First-principles data

tetragonal GeSi3 (P-4m2), Nb_Si defect, at the 2g position of the ordered alloy, a site surrounded by 2 Si and 2 Ge atoms at 2.38 Å on average by r2SCAN (remark: may be far off, from a poor partition) => Bader charge of the Nb atom in charge state +1 0.96 e, Bader charge of the Nb atom in charge state 0 0.92 e, Bader charge of the Nb atom in charge state -1 0.89 e
1T-hafnium disulfide (P-3m1), Nb_Hf defect by r²SCAN+rVV10 => Bader charge of the Nb atom in charge state +1 2.11 e, Bader charge of the Nb atom in charge state 0 1.93 e, Bader charge of the Nb atom in charge state -1 1.76 e
Nb on Mo's site beside O on S's site in free-standing monolayer 2H-MoS2 by HSE06 (remark: such sites, shapes and spins missed their lab check) => net Bader charge of Nb in the 0 charge state 1.87 e, d_min(O–Nb) in charge state 0 2.01 Å, net Bader charge of O in the 0 charge state -1.12 e, μ_spin, net, at charge -1 0.0 μ_B, d_min(Nb–O) in charge state -1 2.06 Å, net Bader charge of Nb in the -1 charge state 1.84 e